Simulation summary

Q: What does r2SCAN shifted to the HSE06 gap give for Sr₂OsN₄ in P2₁/m?
A: The photon energy at which the direct absorption coefficient reaches 1 μm⁻¹ is 3.11 eV, the theoretical optical absorption onset relative to Eg is 0.37 eV, the photon energy at which the direct absorption coefficient reaches 10 μm⁻¹ is 3.44 eV, the direct absorption coefficient at 589 nm is 0.00 per μm and the ideal PCE at 0.5 μm absorber thickness (direct transitions only) is 3.3 %.

Q: What does r2SCAN+rVV10 shifted to the HSE06 gap give for C4H6FO6Tb in C2/m (remark: 4f levels left out)?
A: The photon energy at which the direct absorption coefficient reaches 1 μm⁻¹ is 6.83 eV, the theoretical optical absorption onset relative to Eg is 0.24 eV, the photon energy at which the direct absorption coefficient reaches 10 μm⁻¹ is 7.32 eV, the direct absorption coefficient at 589 nm is 0.00 per μm and the ideal PCE at 0.5 μm absorber thickness (direct transitions only) is 0.0 %.

Task: estimate the r2SCAN+rVV10 shifted to the HSE06 gap result for Na₂Ca₃Cl₈ in C2/m.
Answer: photon energy at which the direct absorption coefficient reaches 1 μm⁻¹ 6.97 eV, theoretical optical absorption onset relative to Eg 0.11 eV, photon energy at which the direct absorption coefficient reaches 10 μm⁻¹ 7.26 eV, direct absorption coefficient at 589 nm 0.00 per μm and ideal PCE at 0.5 μm absorber thickness (direct transitions only) 0.0 %

Q: What does r2SCAN shifted to the HSE06 gap give for Ba₆Sc₂Ti₄O₁₇ in P6₃/mmc?
A: The photon energy at which the direct absorption coefficient reaches 1 μm⁻¹ is 4.47 eV, the theoretical optical absorption onset relative to Eg is 0.25 eV, the photon energy at which the direct absorption coefficient reaches 10 μm⁻¹ is 5.00 eV, the direct absorption coefficient at 589 nm is 0.00 per μm and the ideal PCE at 0.5 μm absorber thickness (direct transitions only) is 0.0 %.

Q: What does r2SCAN shifted to the HSE06 gap give for Sr₂CuF₆ in I4/mmm?
A: The photon energy at which the direct absorption coefficient reaches 1 μm⁻¹ is 4.24 eV, the theoretical optical absorption onset relative to Eg is 0.58 eV, the photon energy at which the direct absorption coefficient reaches 10 μm⁻¹ is 4.29 eV, the direct absorption coefficient at 589 nm is 0.00 per μm and the ideal PCE at 0.5 μm absorber thickness (direct transitions only) is 0.0 %.

Q: What does r2SCAN shifted to the HSE06 gap give for CsKHgO2 in I4mm?
A: The photon energy at which the direct absorption coefficient reaches 1 μm⁻¹ is 3.93 eV, the theoretical optical absorption onset relative to Eg is 0.52 eV, the photon energy at which the direct absorption coefficient reaches 10 μm⁻¹ is 4.21 eV, the direct absorption coefficient at 589 nm is 0.00 per μm and the ideal PCE at 0.5 μm absorber thickness (direct transitions only) is 0.1 %.

Q: What does r2SCAN+rVV10 shifted to the HSE06 gap give for C₅H₅N₃OS in P2₁/c?
A: The photon energy at which the direct absorption coefficient reaches 1 μm⁻¹ is 4.21 eV, the theoretical optical absorption onset relative to Eg is 0.01 eV, the photon energy at which the direct absorption coefficient reaches 10 μm⁻¹ is 4.73 eV, the direct absorption coefficient at 589 nm is 0.00 per μm and the ideal PCE at 0.5 μm absorber thickness (direct transitions only) is 0.0 %.

Q: What does r2SCAN shifted to the HSE06 gap give for Rb₂Cr₂O₇ in P1̄?
A: The photon energy at which the direct absorption coefficient reaches 1 μm⁻¹ is 4.23 eV, the theoretical optical absorption onset relative to Eg is 0.03 eV, the photon energy at which the direct absorption coefficient reaches 10 μm⁻¹ is 4.38 eV, the direct absorption coefficient at 589 nm is 0.00 per μm and the ideal PCE at 0.5 μm absorber thickness (direct transitions only) is 0.0 %.

Task: estimate the r2SCAN+rVV10 shifted to the HSE06 gap result for RbLiLa2S4 in Cmcm.
Answer: photon energy at which the direct absorption coefficient reaches 1 μm⁻¹ 3.31 eV, theoretical optical absorption onset relative to Eg 0.48 eV, photon energy at which the direct absorption coefficient reaches 10 μm⁻¹ 3.57 eV, direct absorption coefficient at 589 nm 0.00 per μm and ideal PCE at 0.5 μm absorber thickness (direct transitions only) 2.2 %

Q: What does r2SCAN+rVV10 shifted to the HSE06 gap give for Sr₂PbI₆ in C2/m?
A: The photon energy at which the direct absorption coefficient reaches 1 μm⁻¹ is 3.78 eV, the theoretical optical absorption onset relative to Eg is 0.16 eV, the photon energy at which the direct absorption coefficient reaches 10 μm⁻¹ is 4.39 eV, the direct absorption coefficient at 589 nm is 0.00 per μm and the ideal PCE at 0.5 μm absorber thickness (direct transitions only) is 0.3 %.

Task: estimate the r2SCAN+U+rVV10 shifted to the HSE06 gap result for ZnVCl₄ in P2/m.
Answer: photon energy at which the direct absorption coefficient reaches 1 μm⁻¹ 4.22 eV, theoretical optical absorption onset relative to Eg 0.35 eV, photon energy at which the direct absorption coefficient reaches 10 μm⁻¹ 4.66 eV, direct absorption coefficient at 589 nm 0.00 per μm and ideal PCE at 0.5 μm absorber thickness (direct transitions only) 0.0 %

Q: What does r2SCAN shifted to the HSE06 gap give for Ta₂O₅ in Pbam?
A: The photon energy at which the direct absorption coefficient reaches 1 μm⁻¹ is 4.88 eV, the theoretical optical absorption onset relative to Eg is 0.29 eV, the photon energy at which the direct absorption coefficient reaches 10 μm⁻¹ is 5.43 eV, the direct absorption coefficient at 589 nm is 0.00 per μm and the ideal PCE at 0.5 μm absorber thickness (direct transitions only) is 0.0 %.

Task: estimate the r2SCAN+U+rVV10 shifted to the HSE06 gap result for TlZnCrCl₆ in P312.
Answer: photon energy at which the direct absorption coefficient reaches 1 μm⁻¹ 3.54 eV, theoretical optical absorption onset relative to Eg 0.19 eV, photon energy at which the direct absorption coefficient reaches 10 μm⁻¹ 3.65 eV, direct absorption coefficient at 589 nm 0.00 per μm and ideal PCE at 0.5 μm absorber thickness (direct transitions only) 1.1 %

Q: What does r2SCAN shifted to the HSE06 gap give for In₆MoO₁₂ in R3̄?
A: The photon energy at which the direct absorption coefficient reaches 1 μm⁻¹ is 3.76 eV, the theoretical optical absorption onset relative to Eg is 0.09 eV, the photon energy at which the direct absorption coefficient reaches 10 μm⁻¹ is 3.88 eV, the direct absorption coefficient at 589 nm is 0.00 per μm and the ideal PCE at 0.5 μm absorber thickness (direct transitions only) is 0.4 %.

Task: estimate the r2SCAN shifted to the HSE06 gap result for Rb₃HSe₂O₈ in C2/m.
Answer: photon energy at which the direct absorption coefficient reaches 1 μm⁻¹ 6.68 eV, theoretical optical absorption onset relative to Eg 0.74 eV, photon energy at which the direct absorption coefficient reaches 10 μm⁻¹ 7.14 eV, direct absorption coefficient at 589 nm 0.00 per μm and ideal PCE at 0.5 μm absorber thickness (direct transitions only) 0.0 %

Task: estimate the r2SCAN shifted to the HSE06 gap result for BaLa₂F₈ in P4/mmm.
Answer: photon energy at which the direct absorption coefficient reaches 1 μm⁻¹ 9.23 eV, theoretical optical absorption onset relative to Eg 0.42 eV, photon energy at which the direct absorption coefficient reaches 10 μm⁻¹ 9.34 eV, direct absorption coefficient at 589 nm 0.00 per μm and ideal PCE at 0.5 μm absorber thickness (direct transitions only) 0.0 %

Q: What does r2SCAN+rVV10 shifted to the HSE06 gap give for C12H13NO2 in P21?
A: The photon energy at which the direct absorption coefficient reaches 1 μm⁻¹ is 5.33 eV, the theoretical optical absorption onset relative to Eg is 0.02 eV, the photon energy at which the direct absorption coefficient reaches 10 μm⁻¹ is 5.70 eV, the direct absorption coefficient at 589 nm is 0.00 per μm and the ideal PCE at 0.5 μm absorber thickness (direct transitions only) is 0.0 %.

Q: What does r2SCAN shifted to the HSE06 gap give for Ra₃CaTa₂O₉ in P3̄m1?
A: The photon energy at which the direct absorption coefficient reaches 1 μm⁻¹ is 5.15 eV, the theoretical optical absorption onset relative to Eg is 0.25 eV, the photon energy at which the direct absorption coefficient reaches 10 μm⁻¹ is 5.43 eV, the direct absorption coefficient at 589 nm is 0.00 per μm and the ideal PCE at 0.5 μm absorber thickness (direct transitions only) is 0.0 %.

Task: estimate the r2SCAN shifted to the HSE06 gap result for ZnBeSe₂ in Cm.
Answer: photon energy at which the direct absorption coefficient reaches 1 μm⁻¹ 3.60 eV, theoretical optical absorption onset relative to Eg 0.08 eV, photon energy at which the direct absorption coefficient reaches 10 μm⁻¹ 4.56 eV, direct absorption coefficient at 589 nm 0.00 per μm and ideal PCE at 0.5 μm absorber thickness (direct transitions only) 0.9 %

Q: What does r2SCAN+rVV10 shifted to the HSE06 gap give for C₁₀H₁₂FNO₃ in P2₁?
A: The photon energy at which the direct absorption coefficient reaches 1 μm⁻¹ is 5.17 eV, the theoretical optical absorption onset relative to Eg is 0.16 eV, the photon energy at which the direct absorption coefficient reaches 10 μm⁻¹ is 5.25 eV, the direct absorption coefficient at 589 nm is 0.00 per μm and the ideal PCE at 0.5 μm absorber thickness (direct transitions only) is 0.0 %.

Q: What does r2SCAN+rVV10 shifted to the HSE06 gap give for CsTmBeSe3 in P21/m (remark: 4f levels left out)?
A: The photon energy at which the direct absorption coefficient reaches 1 μm⁻¹ is 3.23 eV, the theoretical optical absorption onset relative to Eg is 0.34 eV, the photon energy at which the direct absorption coefficient reaches 10 μm⁻¹ is 4.07 eV, the direct absorption coefficient at 589 nm is 0.00 per μm and the ideal PCE at 0.5 μm absorber thickness (direct transitions only) is 2.4 %.

Q: What does r2SCAN+U shifted to the HSE06 gap give for Ni₂GaO₂(BO₃) in Pbam?
A: The photon energy at which the direct absorption coefficient reaches 1 μm⁻¹ is 5.14 eV, the theoretical optical absorption onset relative to Eg is 0.45 eV, the photon energy at which the direct absorption coefficient reaches 10 μm⁻¹ is 5.62 eV, the direct absorption coefficient at 589 nm is 0.00 per μm and the ideal PCE at 0.5 μm absorber thickness (direct transitions only) is 0.0 %.

Q: What does r2SCAN shifted to the HSE06 gap give for MgSi(BO₃)₂ in R3̄?
A: The photon energy at which the direct absorption coefficient reaches 1 μm⁻¹ is 8.16 eV, the theoretical optical absorption onset relative to Eg is 0.37 eV, the photon energy at which the direct absorption coefficient reaches 10 μm⁻¹ is 9.12 eV, the direct absorption coefficient at 589 nm is 0.00 per μm and the ideal PCE at 0.5 μm absorber thickness (direct transitions only) is 0.0 %.

Task: estimate the r2SCAN+rVV10 shifted to the HSE06 gap result for C15H15FN4O2S2 in P-1.
Answer: photon energy at which the direct absorption coefficient reaches 1 μm⁻¹ 3.75 eV, theoretical optical absorption onset relative to Eg 0.04 eV, photon energy at which the direct absorption coefficient reaches 10 μm⁻¹ 4.24 eV, direct absorption coefficient at 589 nm 0.00 per μm and ideal PCE at 0.5 μm absorber thickness (direct transitions only) 0.3 %